Computed values

crystal  space group  case  method  remark  result
N-doped tetragonal (P42/nmc) ZrO2 with N on 3.12% of anion sites and charge-compensating O vacancies on 1.56% of O sites  -  coherent with the polar phase's (001) plane at -2% biaxial strain, in its own energetically preferred orientation, Zr32O61N2 simulation cell  PBEsol  the same calculation in r2SCAN+rVV10 missed its lab check  energy relative to the polar Pca21 film 1.0 meV per formula unit
Cu substituting for Al at the coincidence interface of NiAl(110) with N-terminated wurtzite AlN(000-1)  -  one solute atom per 0.93 nm², matched at 8:11 surface cells, rotated by 12.4°, AlN strained by 3.7% and -2.7%  r2SCAN  not checked against measurements; an idealized interface, with no sites tried inside the AlN; the conductor would break within itself first  free-surface segregation energy from a substitutional site in bulk NiAl (negative if bound) (solute on the NiAl fracture surface) -0.40 eV
the reaction MoOCl3* → MoCl3* + O* on Mo(110) precovered with 3.6 C2H5 per nm²  -  1.12 nm² cell  optB88-vdW//rev-vdW-DF2  the same calculation in rev-vdW-DF2 missed its lab check on clean surfaces' barriers; the layer rearranges into a higher form than its reference, and a lower one may exist; only an estimate, as no saddle converged  energy of the transition state relative to the gas-phase reactant -4.21 eV; energy of the transition state less that on the clean surface, both relative to the gas 0.54 eV
diamond (111) capped by a monolayer of H, one on each top C  -  C atom (in C3H9Si; bonded to 3 H and Si; one of 3 alike) of the adsorbed product of the step C-H* + SiMe3(NMe2) → C-SiMe3* + HNMe2, coverage = 1.14/nm2  r2SCAN on r2SCAN+rVV10 geometries  the product may have lower forms  Bader charge of C (ground state) -0.70 e; Bader charge of C (with the core hole, counting its charge) -1.39 e; adsorbate's gain of Bader electrons with the core hole (which overstates the charge transfer) 0.20
reaction Ni(dmap)2* → Ni(dmap)* + dmap* on Al/Ni-terminated NiAl(110) precovered with 1.2 dmap per nm²  -  1.64 nm² cell, dmap: 1-dimethylamino-2-propoxide  r2SCAN+rVV10//rev-vdW-DF2  the same calculation in rev-vdW-DF2 missed its lab check on clean surfaces' barriers; the layer has a lower arrangement that the search missed; the search may have missed a lower arrangement of the layer; the clean surface was searched harder than the layer; DFT didn't follow the whole path; the clean surface's value is doubtful; it binds differently on the clean surface  energy of the transition state less that on the clean surface, both relative to the gas -0.44 eV
perovskite BaTiO3 supercell of 8 formula units with 1 Ba replaced by Bi and another 1 by Li  -  most stable ordering identified (P4mm), optimized at zero stress  r2SCAN+rVV10  not checked against measurements  share of O in the valence band edge 0.99; share of Ti in the conduction band edge 0.97
reaction Ni(CH2CHCH2)(Cp)* → Ni(CH2CHCH)(Cp)* + H* on Ni/Si-terminated NiSi(111) precovered with 5.2 Cl per nm²  -  slab area 1.16 × 10⁻¹⁴ cm² per cell  harmonic transition-state theory on rev-vdW-DF2  this method missed its lab check on clean surfaces' barriers; the layer rearranges into a higher form than its reference, and a lower one may exist; the search may have missed a lower arrangement of the layer; the barrier may be too low, as DFT didn't follow the whole path; any barrier to entering the layer is left out; may be too fast, as any rise to the separated fragments isn't counted  log10 of the reaction probability per collision from the gas (300 °C, if the layer doesn't block it) -4.7
InAl7N8  #8  Au at an interstitial site, ordered alloy, Au chemical potential of -0.94 eV with respect to elemental gold  r2SCAN with HSE06 band edges  a lower state may be missing; not checked against measurements  formation energy with Fermi level at valence band top (charge +1) 4.84 eV; formation energy with Fermi level at valence band top (charge -1) 13.05 eV; formation energy with Fermi level at valence band top (charge -2) 17.92 eV; formation energy with Fermi level in mid gap 7.10 eV
elementary step CHCCC* → CCCC* + H* at the Al/Ru-terminated (110) surface of RuAl  -  -  rev-vdW-DF2  -  C-H distance in the transition state (breaking bond) 1.56 Å; magnitude of the transition state's imaginary frequency (rigid slab) 906 cm-1; net Bader charge on the adsorbate in the transition state -1.90 e; zero-point correction to the forward barrier -0.13 eV
AlN  #186  cleavage along a (10-10) plane doped with Mn at Al sites, WZ structure, 1 Mn per 4 primitive 2D cells (1.62 per nm²), cell charge q = 0, cut where the layer spacing is 1.79 Å, Al and N outermost on each face, Mn on the cleaved face after relaxation  r2SCAN  may depend on the slab's thickness; may be a surface state  depth of the highest filled level below the vacuum level (of the face with Mn) 4.83 eV
bare anatase TiO2(101)  -  N atom (in C8H24N4Ta; bonded to 2 C and Ta) of the adsorbed product of the step Ta(NMe2)5 → Ta(NMe2)4* + NMe2*, coverage 0.86 per nm²  r2SCAN on r2SCAN+rVV10 geometries  the product may have lower forms  Bader charge of N (ground state) -1.25 e; Bader charge of N (with the core hole, counting its charge) -1.19 e; adsorbate's gain of Bader electrons with the core hole (which overstates the charge transfer) 0.34
surface reaction SiH2N(C(CH3)(NCH3))(CH3)(ads) → Me-amd(ads) + SiH2(ads) on CoSi2(110) (Co/Si termination)  -  Me-amd: N,N'-dimethylacetamidinate  RPBE//rev-vdW-DF2  not checked against measurements  reaction energy (each species adsorbed separately) -0.48 eV
pristine (001) facet of C54-type TiSi2  -  Cl atom (in C2H6ClSi; bonded to Si, and to Ti of the surface) of reacted SiMe2Cl2 (split into C2H6ClSi (on Si and Ti) and Cl (on Ti)), coverage = 0.64/nm2  PBEsol ΔSCF on r2SCAN+rVV10 geometries  its lab check passed, but had no case like this; the thin slab distorts; the surface is metastable, as it has a lower form; other products may be lower  core-level Cl 2p3/2 binding energy (from the Fermi level, calibrated to one measured line) 200.01 eV
bare Cu(110)  -  recoil ejection of Cu from the surface, kick 50° from the outward normal at a random open azimuth to the Cu atom, which has 7 Cu-Cu bonds to the surface and is outermost, 0.72 nm² cell at 0 K  r2SCAN molecular dynamics  not checked against measurements  outward kinetic energy left to the Cu once it has escaped (estimated after a recoil of 11.49 eV) 0.25 eV; outward kinetic energy left to the Cu once it has escaped (estimated after a recoil of 12.12 eV) 0.48 eV
HfZrO4  #7  complex of a missing O atom and substitutional La on the Hf site, polar orthorhombic phase, Hf and Zr in alternate (001) planes, charge +2, spin 1/2, on the O site with 2 Hf and 1 Zr at a mean 2.11 Å, about C1 symmetry, nucleus: O with 2 Hf at 2.14 to 2.20 Å, 1 Zr at 2.28 Å and 1 O at 2.33 Å, with the most spin  HSE06  the defect's images may have set the spin's place  principal ¹⁷O hyperfine value (smallest in size) 44.9 MHz; principal ¹⁷O hyperfine value (middle in size) 46.4 MHz; principal ¹⁷O hyperfine value (largest in size) -254 MHz; core-polarization part of the isotropic ¹⁷O hyperfine coupling 86.0 MHz
alpha-quartz SiO2  #154  complex of H at an interstitial site and substitutional C on the Si site, spin magnetic moments of 0 and 1 μB in charge states +1 and 0, respectively, metastable in charge state +1  HISS  it has rearranged away from the named sites; one charge is never the lowest (negative U); one vibration describes it poorly; such values missed their lab check  Huang Rhys factor (charge +1, from the geometry of charge 0) 41; effective phonon energy (charge +1, along the +1/0 configuration coordinate) 67 meV; Huang Rhys factor (charge 0, from the geometry of charge +1) 28; effective phonon energy (charge 0, along the +1/0 configuration coordinate) 72 meV; emission width at 0 K (electron capture at charge +1) 0.56 eV; emission width at 0 K (hole capture at charge 0) 0.86 eV
clean bixbyite In2O3(111) surface  -  C atom (bonded to 2 H, N and C; C-N 1.46 Å, C-C 1.53 Å; one of 3 alike) of intact adsorbed Hf(NEtMe)4, coverage = 0.56/nm2  PBEsol ΔSCF on r2SCAN+rVV10 geometries  not checked against measurements  core-level C 1s binding-energy shift (relative to C bonded to 2 H, N and C in gaseous Hf(NEtMe)4) 0.04 eV
amorphous In-Zn mixed oxide with a molar In-to-Zn ratio of 2:1  -  O atom (bonded to 4 In; 3.91 Å from the defect) at interstitial H (charge +1; as a hydroxyl; nearest metals In at 2.6 Å, In at 2.7 Å, In at 2.8 Å, In at 2.9 Å and In at 3.0 Å)  LAK on r2SCAN geometries  such values missed their lab check; a learned potential made the glass  quadrupole coupling C_Q of ¹⁷O 1.75 MHz
H-capped InP(001)-2×2  -  reaction SiH4(g) + H* → SiH3* + H2(g) (exchange with a surface group; the molecule's H atom bonds to the surface group's H atom, and the rest of the molecule stays on the surface) at a surface P atom, one hydrogen bonded to each dimer, in-plane cell area 1.39 nm²  transition-state theory on r2SCAN+rVV10  not checked against measurements  log10 of the rate of crossing the barrier in s⁻¹ (from the gas at 1 Torr, per free site, 400 °C) -4.1; log10 of the rate of crossing the barrier in s⁻¹ (from the gas at 1 Torr, per free site, 550 °C) -2.5; log10 of the rate of crossing the barrier in s⁻¹ (from the gas at 1 Torr, per free site, 700 °C) -1.5; log10 of the rate constant of crossing the barrier in s⁻¹ (from the adsorbed state, 400 °C) 2.8; log10 of the rate constant of crossing the barrier in s⁻¹ (from the adsorbed state, 550 °C) 4.6; log10 of the rate constant of crossing the barrier in s⁻¹ (from the adsorbed state, 700 °C) 5.8
bare m-HfO2(001) surface  -  O atom (bonded to C and Si, and to Hf of the surface) of intact adsorbed Si(OEt)4, coverage = 0.95/nm2  HSE06 ΔSCF on r2SCAN+rVV10 geometries  its lab check passed, but had no case like this; the surface is metastable, as it has a lower form; partly dissociated, with a bond stretched by over 18%; at best metastable, as a reacted form is lower  core-level O 1s binding energy (from the vacuum level of the adsorbate-free surface, calibrated to one measured line) 537.99 eV; core-level O 1s binding-energy shift (relative to the substrate's own line) 1.95 eV
reaction Ti(N(CH3)2)3Cp(g) + 3/2 (CH3)2NNH2(g) → TiN(s) + CpH(g) + 3/2 HN(CH3)2(g) + 3 CH3NCH2(g) + H2(g) + 1/2 NH3(g)  -  -  r2SCAN+rVV10//rev-vdW-DF2  this method missed its lab check, putting depositions too far uphill  electronic reaction energy 1.04 eV; reaction free energy with each gas at 1 bar (200 °C) -2.78 eV; reaction free energy with each gas at 1 bar (300 °C) -3.46 eV; reaction free energy with each gas at 1 bar (400 °C) -4.14 eV
amorphous AlF3  -  reaction Al* + 3 F* + 2 pyridine(g) → Al vacancy + AlF3(py)2(g) (py = pyridine) at a top Al atom (originally bonded to 5 F), periodic surface cell, 1.39 nm² in area  rev-vdW-DF2//r2SCAN+rVV10  not checked against measurements; one site of one small amorphous model  overall reaction energy per atom removed 1.09 eV
amorphous InGaZnO4 capped with amorphous Al2O3  -  O atom (bonded to 1 Al at 1.79 Å, 1 Ga at 1.80 Å and 1 In at 2.23 Å; 2.4 Å from the defect's centre; 0.4 Å into the amorphous InGaZnO4 from the interface) at an O vacancy (charge +2; 0.2 Å into the amorphous InGaZnO4 from the interface) in a stack  r2SCAN ΔSCF on HSE06 geometries  atoms' shifts narrowly missed their lab check; one small model of the interface; includes a wider rearrangement of the stack; not converged with the cell's size  core-level O 1s binding-energy shift (relative to the same atom without the defect) 0.86 eV
non-crystalline In–Ga–Zn oxide with [In]:[Ga]:[Zn] = 3:1:1  -  Zn atom (bonded to 4 O at 1.96 to 2.00 Å), non-defective cell, melt-quench realization 8  r2SCAN with semicore states  such values missed their lab check; a learned potential made the glass  quadrupole coupling C_Q of ⁶⁷Zn 13.4 MHz
bare Co(0001) slab  -  Si atom (bonded to H and 3 N) of intact adsorbed SiH(NMe2)3, coverage = 1.19/nm2  r2SCAN+rVV10  at best metastable, as a reacted form is lower  bond length Si-H 1.60 Å; bond length Si-N 1.70 Å; height above the adsorbate-free surface's top heavy atom 3.2 Å
Au  #225  bound vacancy–fluorine pair, F at a site neighboring 12 Au  r2SCAN  -  Bader charge of F -0.68 e; Bader volume of F 11.2 Å³
amorphous HfAl2O5  -  one Ar atom, at one cell's lowest site, centred 0.74 Å from the nearest atom of the undisturbed glass, closest contact Ar to O 2.59 Å  r2SCAN+rVV10  not checked against measurements; a learned potential made the glass; bonds of the glass change; counted from a lower form of the glass  solution energy (from the free gas, negative if bound) 1.89 eV; zero-point correction to the solution energy 0.04 eV
amorphous InGaZnO4 generated with a cooling rate of 3 K/ps  -  H atom (neighbours Ga at 1.59 Å (which has 3 O), Zn at 1.84 Å (4 O); nearest O at 2.49 and 2.59 Å) at an O vacancy with one H 3.4 Å away (charge -1; as H on metal; the missing O was bonded to 2 Ga and 2 Zn; the metals nearest to the vacant site are Zn at 1.3 Å, Zn at 1.6 Å, Ga at 2.3 Å, In at 2.8 Å and Ga at 3.2 Å)  r2SCAN  such values missed their lab check, which had only other elements; a learned potential made the glass; it may ionize in a larger cell; metals trap two of the electrons, and in HSE06 such forms are almost never as stable as charge +1  quadrupole coupling C_Q of ²H 0.086 MHz; field-gradient asymmetry η 0.05
bare ruthenium (0001) substrate  -  band of the C-H stretch of CH3 bonded to C (the highest in wavenumber of 3 such; 2 modes per cell) at the reacting site after the step Cu(acac)2 → Cu(acac)* + acac*, computational cell 1.0 nm² in area  r2SCAN+rVV10  such values missed their lab check in r2SCAN+rVV10; the product may have lower forms  harmonic wavenumber (intensity-weighted mean) 2990 cm-1; anharmonic wavenumber (Morse estimate) 2811 cm-1; harmonic wavenumber with D in place of H 2179 cm-1
bare (0001) β-Si3N4  -  C atom (bonded to 3 H and C; 2.6 Å above the adsorbate-free surface's top heavy atom) of intact adsorbed AlEt3, coverage = 0.67/nm2  r2SCAN on r2SCAN+rVV10 geometries  the surface is metastable, as it has a lower form; at best metastable, as a reacted form is lower  Bader charge of C (ground state) 0.00 e; Bader charge of C (with the core hole, counting its charge) -1.09 e; adsorbate's gain of Bader electrons with the core hole (which overstates the charge transfer) 0.15
single Al adatom at an Ni-substituted B-type step of Al(111), with every second edge atom replaced by Ni  -  -  r2SCAN+rVV10  the adatom is metastable, as it's lower once it enters or rearranges the surface; the clean slab's structure differs between functionals; the added element's arrangement is assumed  distance to the nearest Ni atom (at the step's foot) 2.40 Å; magnitude of its Hirshfeld spin moment (at the step's foot) 0.00 μB
(001) surface of monoclinic ZrO2, hydroxylated with 7.5 bridging OH per nm²  -  reaction O-H* + TaCl5 → O-TaCl4* + HCl (first ligand exchange), simulation box cross-sectional area: 1.07 nm2  RPBE//r2SCAN+rVV10  not checked against measurements  adsorption energy before reaction (negative if bound) -0.01 eV; reaction energy (from the separated reactants to the separated products) 0.30 eV; reaction energy (from the separated reactants to the separated products, at the best site found) -0.43 eV; reaction energy (from the separated reactants to the adsorbed products, before desorption) 0.42 eV; desorption energy of the gaseous product -0.12 eV